Computed values

| crystal | space group | functional | hole mass (along a) [m_e] | hole mass (at 17° from [01−1]) [m_e] | hole mass (at 20° from the normal to the ab plane) [m_e] |
|---|---|---|---|---|---|
| Hg₂Cs₂F₇ | P1̄ | DFT (r2SCAN) | 1.1 | 7.9 | 22 |